rev-vdW-DF2 gives a single Pb adatom on bare β-Mo2N(001) an adatom–Mo bond length (shortest) at the most stable site of 2.94 Å, an adsorption height at the most stable site, measured from the clean surface's topmost atom of 1.78 Å, a net Bader charge at the lowest-energy adsorption site of -0.10 e and a magnitude of the adatom's Hirshfeld magnetic moment (spin only) at the lowest-energy site of 0.00 μ_B.
r2SCAN+rVV10 predicts that a single Pt adatom on Mo(110) under 1.5% of biaxial tension has an adatom–Mo bond length (shortest) at the most stable site of 2.52 Å, an adsorption height at the most stable site, measured from the clean surface's topmost atom of 1.85 Å, a net Bader charge at the lowest-energy adsorption site of -0.83 e and a magnitude of the adatom's Hirshfeld magnetic moment (spin only) at the lowest-energy site of 0.00 μ_B.